DFT results

We ran GGA-PBEsol on Si3CGe2 (space group P3m1) (at 2 GPa) and found that its volume per atom is 17.1 Å^3/atom.
We ran r²SCAN on tetragonal AlScLa₂O₆ (space group P4/mmm, No. 123) and found that its me* is 0.59 m₀.
When tetragonal Sn₂LaNaO₆ (space group I4̄2m, No. 121) (biaxial ε∥ = -1%, (110) plane) is calculated with PBE+D3, the calculated smallest direct gap is 1.954 eV.
We ran GGA-PBEsol on FeNiO2 (space group C2/m) (+2% biaxial strain in the (100) plane) (remark: doubtful) and found that its average DOS within approximately ±0.4 eV of the Fermi level is 0.804 states/eV per atom.
We ran r2SCAN+rVV10 on WCrSiN (space group Pmm2) and found that its net magnetic moment μ is 0.35 μ_B/atom.
We ran PET-OMAD-S (machine-learned potential) on orthorhombic MoW₅N₆ (space group Pmm2, No. 25) and found that its bulk modulus K is 354 GPa.
We ran GGA-PBEsol on PdCoNi6 (space group R-3m) (at 20 GPa) and found that its average DOS within approximately ±0.2 eV of the Fermi level is 1.474 states/eV per atom, its electron spin polarization in an energy window around EF is -55.20 % and its largest on-site spin moment is 1.805 Bohr magnetons.
When HfGe3O8 (space group P2) is calculated with GGA-PBEsol, the calculated density is 7.328 g/cm3, the mean NN distance is 1.878 Å, the a-axis lattice constant is 4.546 Å, the unit-cell edge length b is 5.348 Å, the c lattice constant is 4.894 Å and the cell angle beta (conventional cell) is 92.91 °.